Simulation summary

compound	system	method	remark	result
initially bare rutile TiO2(110) surface at HCl coverage of 0.9 nm⁻²	1.15 nm² supercell	HSE06//r²SCAN+rVV10	sensitive to the slab's thickness	E_VBM − E_vac for the upper half of the slab -8.62 eV; E_LUMO − E_vac for the upper half of the slab -4.96 eV
ZrO2:La (Pca2₁, La on 6.25% of cation sites, 1.56% of O sites vacant for charge balance), dopants filling adjacent (010) cation planes in turn	stress-free conditions, Zr30La2O63 computational cell, concerted polarization reversal of the whole cell via the tetragonal state	r²SCAN+rVV10	this method missed its lab check; real films switch at far lower fields	forward intrinsic coercive field (maximum-slope estimate from the switching path) 16.3 MV/cm; E_c (intrinsic, max. path slope, backward) 10.3 MV/cm
hydroxylated α-Al2O3(0001) surface (15.3 bridging OH nm⁻²)	reaction (O)2AlMe* + H2O → (O)2Al(OH)* + CH4 (co-reactant's ligand exchange; following O-H* + AlMe3 → O-AlMe2* + CH4 and then O-H* + O-AlMe2* → (O)2AlMe* + CH4; the grafted Al is bonded to one Al, two O and one OH of the surface), 1.37 nm² supercell	RPBE//r²SCAN+rVV10	not checked against measurements	E_ads of the unreacted molecule (negative = bound) -0.28 eV; ΔE_rxn from the separated reactants to the separated products -0.73 eV; reaction energy ΔE, separated reactants → separated products, at the most favorable site found -1.32 eV; E(adsorbed products) − E(separated reactants), before desorption -0.63 eV; ΔE_des of the gaseous product -0.10 eV
amorphous mixed oxide of indium, gallium and zinc in the atomic proportions 1:3:6	Zn atom (bonded to 5 O; 3.89 Å from the defect) at interstitial H (charge -1; as H on metal; nearest metals Zn at 1.7 Å, Zn at 1.7 Å, Zn at 2.9 Å, Ga at 3.0 Å and Zn at 3.3 Å)	LAK on r²SCAN geometries	such values missed their lab check; a learned potential made the glass; usually not the lowest form at this charge; includes a lasting rearrangement of the glass	C_Q(⁶⁷Zn) 8.2 MHz